Computed values

Within PBEsol on HSE06 geometries, Hf on La's site next to a vacancy of La in hexagonal La2O3 (P-3m1) (charge -1, spin 1/2, about C1 symmetry, nucleus: La with 7 O at 2.32 to 2.89 Å, 2.65 Å from the atom with the most spin) (remark: this charge is never the stable one; not fully relaxed; the isotropic part lacks core polarization) is found to have an isotropic ¹³⁹La hyperfine coupling a of -10.2 MHz and an axial ¹³⁹La hyperfine coupling b (A∥ = a + 2b) of 1.44 MHz.